Computed values

| crystal | space group | system | method | result |
|---|---|---|---|---|
| LiIrO3 | R3c | substrate: sapphire(0001) | r²SCAN | lattice-mismatch strain for the best simple fit to an α-Al2O3(0001) substrate 5.2 %; misfit strain for the best symmetry-preserving match to sapphire(0001) 5.2 %; misfit strain for the best simple symmetry-preserving match to sapphire(0001) 5.2 % |
| monoclinic MoO₂ | P2₁/c | substrate: sapphire(0001) | r²SCAN | lattice-mismatch strain for the best simple fit to an α-Al2O3(0001) substrate 13.8 %; area of the smallest cell commensurate with sapphire(0001) at no more than 2% misfit 235 Å² |